DFT results

pristine Mo(110), surface Mo atom (bonded to 10 Mo, and to Si of the adsorbate; level with the adsorbate-free surface's top heavy atom) beside reacted SiMe3Cl (split into C3H9Si (on Mo) and Cl (on Mo)), adsorption density 0.89 nm⁻² by r2SCAN+rVV10 (remark: other products may be lower) -> d_min(Mo–Mo) 2.64 Å, longest Mo-Mo bond distance 3.18 Å, Mo–Si bond length to the adsorbate 2.64 Å